Calculated properties

Within LDA, GaAl₂Zr (space group I4/mmm) is found to have a bulk modulus of 114 GPa.
Ga₃Y₆Zn₂Si (space group I4mm) was studied in SevenNet-l3i5 (machine-learned potential), where its bulk modulus equals 65 GPa.
AlNiMo₃Nb₃ (space group Pmm2) was studied in GGA-PBEsol, where its bulk modulus equals 214 GPa.
Within r²SCAN, Sc3Al2N5 (space group Immm) is found to have a bulk modulus of 231 GPa.